- Tl2CdCoF6 [R-3m]: r²SCAN+U conduction-band effective mass parallel to the ab plane 0.58 m_0, effective electron mass in the c direction 0.57 m_0
- Pd14InSb [P4/mmm, #123]: DFT (r2SCAN) imaginary part of the interband dielectric function at 0.5 eV 106, imaginary part of the interband dielectric function at 0.75 eV 58, imaginary part of the interband dielectric function at 1 eV 43, imaginary part of the interband dielectric function at 1.25 eV 33, imaginary part of the interband dielectric function at 1.5 eV 28, imaginary part of the interband dielectric function at 2 eV 18
- BaAcAlSe4 [P2_1/m, #11]: r²SCAN+rVV10 volume 30 A^3/atom
- LaY5Au4 [P4/mmm, #123]: DFT (r2SCAN) unscreened Drude plasma energy 4.06 eV, smallest principal Drude plasma energy ħω_p 2.90 eV, energy of the lowest-lying plasmon 11.14 eV, Q_LSP (−ε′/ε″) at 633 nm 0.63, fraction of incident sunlight absorbed by an opaque specimen 37 %, visible transmittance T_vis at a film thickness of 10 nm 42 %